Calculated properties

According to r2SCAN meta-GGA, SmNiRuGe2 [I-4m2] has an average DOS within approximately ±0.2 eV of the Fermi level of 1.215 states/eV per atom, a spin polarization near the Fermi level of 65.96 % and a highest spin moment of any atom of 5.545 μ_B. At the DFT-LDA level, Rh2NiAl4 [R-3m] shows an average DOS within approximately ±0.2 eV of the Fermi level of 0.294 states/eV per atom. At the MS-B86bl level, MoAl2 [I4/mmm] (constrained to the CoAl2 lattice) shows an average DOS within approximately ±0.2 eV of the Fermi level of 0.808 states/eV per atom and an average Fermi velocity of 3.368 10⁵ m/s. According to r2SCAN meta-GGA, CoPtRu2Al4 [P4mm] has an average DOS within approximately ±0.2 eV of the Fermi level of 0.467 states/eV per atom, a Voigt–Reuss–Hill shear modulus of 108.3 GPa, an isotropic Young's modulus in the Voigt–Reuss–Hill (VRH) scheme of 277.0 GPa, an elastic stiffness c11 of 312.1 GPa, an elastic stiffness c12 of 165.0 GPa and an elastic stiffness c13 of 139.6 GPa. At the DFT-LDA level, CdGa2 [I4/mmm] shows an average DOS within approximately ±0.2 eV of the Fermi level of 0.402 states/eV per atom and an average Fermi velocity of 11.95 10⁵ m/s. At the MS2 level, Zr2IrNiGe4 [Pm] (+3% uniaxial deformation along [001]) shows an average DOS within approximately ±0.2 eV of the Fermi level of 0.350 states/eV per atom. At the r2SCAN meta-GGA level, ZrSi3C2Ge2 [P-4m2] shows an average DOS within approximately ±0.2 eV of the Fermi level of 0.266 states/eV per atom. At the WC level, NbWCoCu [Pmm2] shows an average DOS within approximately ±0.2 eV of the Fermi level of 0.741 states/eV per atom and an average Fermi velocity of 3.433 10⁵ m/s. According to WC, scandium trihydride (ScH3) [R-3c] (at p = 10 GPa) has an average DOS within approximately ±0.2 eV of the Fermi level of 0.084 states/eV per atom. According to HSE06 hybrid DFT, Sn3Pb [I-42d] (remark: doubtful: the k-mesh, or the interpolation on it, may be too coarse) has an average DOS within approximately ±0.2 eV of the Fermi level of 0.425 states/eV per atom. At the LAK level, TiRuAl5 [P4/mmm] shows an average DOS within approximately ±0.2 eV of the Fermi level of 0.372 states/eV per atom. According to DFT (PBEsol), W4CoAl3 [Cm] (constrained to the Ti4CoAl3 lattice) has an average DOS within approximately ±0.2 eV of the Fermi level of 0.757 states/eV per atom, a spin polarization near the Fermi level of 3.85 % and a highest spin moment of any atom of 0.627 μ_B. According to DFT-LDA, AlCoSe3 [Cmc2_1] has an average DOS within approximately ±0.2 eV of the Fermi level of 0.422 states/eV per atom. At the TASK level, WPtNi2Al4 [R3m] shows an average DOS within approximately ±0.2 eV of the Fermi level of 0.482 states/eV per atom. At the vdW-DF3-opt1 level, Y4CdAuZn2 [Pmm2] shows an average DOS within approximately ±0.2 eV of the Fermi level of 0.925 states/eV per atom. According to DFT (PBEsol), MnP-type PdSi [Pnma] (+2.25% uniaxial strain along [010], other dimensions held) has an average DOS within approximately ±0.2 eV of the Fermi level of 0.234 states/eV per atom, an E_strained − E_unstrained of 4.567 meV per atom and an applied uniaxial stress (σ > 0 for tension) of 4.448 GPa. At the mBEEF level, Pt2Cu7 [P-31m] shows an average DOS within approximately ±0.2 eV of the Fermi level of 0.410 states/eV per atom. At the DFT (PBEsol) level, Zr6CSb [R-3] shows an average DOS within approximately ±0.2 eV of the Fermi level of 0.777 states/eV per atom. At the r2SCAN meta-GGA level, HfCr4Ga3 [P4/mmm] shows an average DOS within approximately ±0.2 eV of the Fermi level of 0.481 states/eV per atom, a spin polarization near the Fermi level of -38.86 %, a Voigt–Reuss–Hill shear modulus of 69.05 GPa, an isotropic Young's modulus in the Voigt–Reuss–Hill (VRH) scheme of 169.1 GPa, an elastic stiffness c11 of 150.5 GPa and an elastic stiffness c12 of 78.54 GPa. According to DFT (PBEsol), YZnSn2 [P4/nmm] (+1.2% uniaxial strain along [100]) has an average DOS within approximately ±0.2 eV of the Fermi level of 0.412 states/eV per atom, an E_strained − E_unstrained of 0.880 meV per atom and an applied uniaxial stress (σ > 0 for tension) of 1.111 GPa. At the MS-PBEl level, Cu7Cd [Fm-3m] (+1.5% uniaxial strain along [001]) shows an average DOS within approximately ±0.2 eV of the Fermi level of 0.314 states/eV per atom. According to r²SCAN+SOC, LaNiO3 [R-3c] has an average DOS within approximately ±0.2 eV of the Fermi level of 0.298 states/eV per atom. According to r2SCAN meta-GGA, LaZn3Al [I4mm] (-0.8% uniaxial deformation along [110]) has an average DOS within approximately ±0.2 eV of the Fermi level of 0.396 states/eV per atom, an E_strained − E_unstrained of 0.476 meV per atom and an applied uniaxial stress (σ > 0 for tension) of -0.873 GPa. At the BEEF-vdW level, RuNi3Cu4 [Cmm2] shows an average DOS within approximately ±0.2 eV of the Fermi level of 1.176 states/eV per atom, a spin polarization near the Fermi level of -40.98 % and a highest spin moment of any atom of 0.593 μ_B.